Formula, System, Method, Remark, Result
cubic Sc2O3, "diffusion of interstitial Mn, path: the lowest for long-range travel, charge +3", DFT-HSE06, a rival form or path lies close; the supercell may bias an open shell's anisotropy; not checked against measurements, slope of the migration barrier with tensile biaxial strain in the (001) plane (minimum over orientations) -238 meV/%; slope of the migration barrier with tensile biaxial strain in the (001) plane (maximum over orientations) 30 meV/%; slope of the migration barrier with tensile strain under uniaxial stress along [110] (minimum over orientations) -168 meV/%; slope of the migration barrier with tensile strain under uniaxial stress along [110] (maximum over orientations) 52 meV/%
alpha-Al2O3, "diffusion of interstitial Co, path: the lowest for long-range travel along one line, charge +3", DFT-PBEsol, a change of spin could lower the barrier; the supercell may bias an open shell's anisotropy; not checked against measurements, slope of the migration barrier with tensile biaxial strain in the (001) plane -107 meV/%; slope of the migration barrier with tensile strain under uniaxial stress along [100] (minimum over orientations) -52 meV/%; slope of the migration barrier with tensile strain under uniaxial stress along [100] (maximum over orientations) -30 meV/%